DFT-HSE06 gives the (10-10) surface of Sr3MgTa2O9 (P-3m1) (ending in half a plane of SrMgO over 2 O, from the bulk band edges) an ionization potential of 5.83 eV.
r2SCAN+rVV10 predicts that a (11-20) slab of Cs3Y2Br9 (#167) (outermost layer 2 Br, subsurface 2 Cs, from the bulk band edges) has an ionization potential of 6.29 eV.
r2SCAN+rVV10 gives a (0001) slab of trigonal magnesium antimonide (outermost layer Mg, subsurface Sb, from the bulk band edges) an ionization potential of 3.52 eV. In experiments on Mg3Sb2 (P-3m1), the ionisation energy is 3.8 eV (photoemission threshold).
DFT-HSE06 predicts that the (001) surface of BaLa2Te4 (Cmcm) (ending in BaTe over Te, from the bulk band edges) has an ionization potential of 5.28 eV.
DFT-r2SCAN predicts that a (01-120) slab of CdAl4As4Se (#160) (outermost layer Se, subsurface CdAl4As4, from the bulk band edges) has an ionization potential of 5.73 eV.
DFT-HSE06 gives the (0001) surface of hexagonal BaAl2O4 (P63) (ending in 3 Al over AlO3, from the bulk band edges) an ionization potential of 7.31 eV.
DFT-HSE06 predicts that a (101) slab of Hf3Ni4Sb4 (#121) (outermost layer Sb, subsurface Ni, from the bulk band edges) has an ionization potential of 4.90 eV.
r2SCAN+U gives a (110) slab of ferrous hydroxychloride (#12) (outermost layer a half-occupied layer of Fe, subsurface H, from the bulk band edges) an ionization potential of 4.91 eV.
DFT-HSE06 predicts that a (001) slab of inverse spinel copper(II) gallate (#74) (outermost layer a half-occupied layer of Ga, subsurface 2 O, from the bulk band edges) has an ionization potential of 8.83 eV.
DFT-r2SCAN predicts that a (001) slab of Pd(SeO3)2 (#14) (outermost layer O, subsurface Se, from the bulk band edges) has an ionization potential of 7.11 eV.
DFT-HSE06 predicts that a (110) slab of In3GaSb4 (#215) (outermost layer InGaSb2, subsurface Sb, from the bulk band edges) has an ionization potential of 4.85 eV.
DFT-HSE06 gives a (110) slab of Rb8Fe2O7 (#14) (outermost layer Rb, subsurface O and Rb, from the bulk band edges) an ionization potential of 2.76 eV.
DFT-r2SCAN predicts that the (11-22) surface of LiEu4(CN2)3I3 (P63/mmc) (ending in half a plane of Eu over half a plane of I, half a plane of N, half a plane of LiC, half a plane of N, half a plane of I, half a plane of Eu and N, from the bulk band edges) has an ionization potential of 2.61 eV.
DFT-HSE06 gives a (001) slab of Li5TaO5 (#12) (outermost layer a half-occupied layer of Li, subsurface Li and O, from the bulk band edges) an ionization potential of 5.21 eV.
DFT-r2SCAN gives a (110) slab of BaZn2Si2O7 (#63) (outermost layer 2 O, subsurface Si, from the bulk band edges) an ionization potential of 7.11 eV.
DFT-HSE06 predicts that a (100) slab of TiSnO4 (#109) (outermost layer O, subsurface TiSnO2, from the bulk band edges) has an ionization potential of 8.49 eV.